Simulation summary

1. Cs2VBr4Cl2 (Fmmm): r2SCAN+U+rVV10 calculated Eg (direct) 0.85 eV
2. Ti2MnNi2Al5 (P4/mbm, tetragonal): r²SCAN average Bader volume of Ti 11.3 Å^3, average Bader volume of Mn 16.4 Å^3, average Bader volume of Ni 23.2 Å^3, average Bader volume of Al 11.6 Å^3
3. Rh2NiGa (P4/mmm, tetragonal): r²SCAN (remark: metallic, and in good metals electrons carry most of the heat) ratio of bulk modulus to shear modulus 2.31, longitudinal wave velocity 5.68 km s⁻¹, transverse acoustic velocity 2.98 km s⁻¹, mean sound velocity vm 3.33 km s⁻¹, Debye temperature 422 K, κph,min 1.2 W m⁻¹ K⁻¹
4. Fe11Co5 (P4/mmm, tetragonal): r²SCAN (remark: metallic, and in good metals electrons carry most of the heat) ratio of bulk modulus to shear modulus 1.80, longitudinal wave velocity 6.46 km s⁻¹, transverse acoustic velocity 3.65 km s⁻¹, mean sound velocity vm 4.06 km s⁻¹, Debye temperature 536 K, κph,min 1.5 W m⁻¹ K⁻¹
5. La8Co3Pt2 (C2/m): r²SCAN electron occupation of the 5d subshell per platinum atom 8.9, centre of gravity of the occupied Pt 5d states with respect to the Fermi energy -3.46 eV
6. Sr2SnSbP (P2_1/m, monoclinic): HSE06 calculated Eg (direct) 1.23 eV, calculated Eg^SOC 0.82 eV, calculated direct band gap with SOC 1.19 eV
7. (C4N2S6F4)(AsF6)2 (P-1, triclinic): r2SCAN+rVV10 E above hull 122 meV/atom, cohesive energy (E_coh) 3.98 eV per atom, density ρ 2.91 g/cm3
8. HfNi2As (P63/mmc): r²SCAN bulk modulus K 181 GPa
9. Pd3Zn5 (Cmmm, orthorhombic): r²SCAN elastic constant C11 180 GPa, elastic constant C12 133 GPa, elastic constant C13 112 GPa, elastic constant C22 178 GPa, elastic constant C23 119 GPa, elastic constant C33 187 GPa
10. Er5Sb3 (P63/mcm), 121Sb Mössbauer spectrum: r2SCAN+rVV10 Sb isomer shift relative to InSb 1.75 mm/s, Mössbauer quadrupole coupling of antimony -2.86 mm/s, Vzz(Sb) 6.52 ×10²¹ V/m², electric field gradient asymmetry η at the antimony nucleus 0.17
11. Rb2Na3InBr6 (C2/m): r2SCAN+rVV10 electron DOS effective mass 2.0 m0, effective density of states for electrons at T = 300 K 7.2e+19 cm^-3, E_CB2 − E_CB1 0.62 eV, hole eff. mass 1.5 m0, valence-band density-of-states effective mass 2.4 m0, NV (300 K) 9.2e+19 cm^-3
12. Ti3Ir2Si3 (Cmcm, orthorhombic): r²SCAN resistivity–mean free path product along the worst axis 18.4 ×10⁻¹⁶ Ω m²
13. C6H16I4N2Pb (P21/c): r2SCAN shifted to the HSE06 gap with spin–orbit coupling long-wavelength refractive index 2.02, ε_inf 4.08, refractive index at a wavelength of 589 nm 2.18, long-wavelength Δn 0.090, birefringence at 589 nm 0.117, direct absorption onset at α = 1 μm⁻¹ 2.02 eV
14. Ba4Y3F17 (P1): r2SCAN shifted to the HSE06 gap direct absorption onset at α = 1 μm⁻¹ 9.23 eV, calculated offset of the absorption onset above the band gap 0.26 eV, direct absorption onset at α = 10 μm⁻¹ 9.81 eV, direct-transition absorption coefficient α(589 nm) 0.00 per μm, maximum theoretical PV efficiency for a 0.5-micrometer-thick absorber (direct absorption only) 0.0 %
15. Rb2AuI8 (C2/m, monoclinic): r2SCAN+rVV10 Vzz(Rb) -1.13 ×10²¹ V/m², electric field gradient asymmetry η at the rubidium nucleus 0.06, absolute value of eQV_zz/h at the rubidium nucleus 3.66 MHz, maximum rubidium nuclear quadrupole resonance (NQR) frequency 1.83 MHz
16. Cu2ZnSiS4 (Pc): r²SCAN bulk modulus K 86 GPa
17. Ca2TaWN5 (Cmc2_1, orthorhombic): r²SCAN E above hull 62 meV/atom, cohesive energy (E_coh) 6.05 eV per atom, density ρ 7.09 g/cm3, ΔHf (incl. SOC) -1.145 eV per atom
18. Ac2BiNiO6 (C2/m): r2SCAN+U magnetization 0.091 T, degree of spin polarisation at the Fermi energy -62 %
19. alluaudite-type NaCdIn2(PO4)3: r²SCAN hole effective mass at 12° from the a axis 5.2 m0, hole effective mass along b 7.7 m0, hole effective mass mh* at 12° from the (001) normal 26 m0
20. Cs3Sr2UO6 (C2/m, monoclinic): r2SCAN+U calculated Eg (direct) 1.95 eV, calculated Eg^SOC 1.82 eV
21. Cu2HgSiSe2S2 (Fmm2): r²SCAN elastic constant C44 34.7 GPa, elastic constant C55 35.4 GPa, elastic constant C66 17.4 GPa
22. ScZrAu2 (P4/mmm, tetragonal): r²SCAN Zr spin moment magnitude (with SOC) 0.48 μB, total spin moment (SOC included) 0.77 μB per formula unit
23. α-eucryptite (LiAlSiO4): r²SCAN electron DOS effective mass 0.50 m0, effective density of states for electrons at T = 300 K 8.8e+18 cm^-3, E_CB2 − E_CB1 2.40 eV, hole eff. mass 5.9 m0, valence-band density-of-states effective mass 6.4 m0, NV (300 K) 4e+20 cm^-3
24. C12H8CoN4 (C2/c, monoclinic): r2SCAN+rVV10 Vzz(Co) 3.92 ×10²¹ V/m², electric field gradient asymmetry η at the cobalt nucleus 0.17, absolute value of eQV_zz/h at the cobalt nucleus 39.8 MHz, maximum cobalt nuclear quadrupole resonance (NQR) frequency 8.51 MHz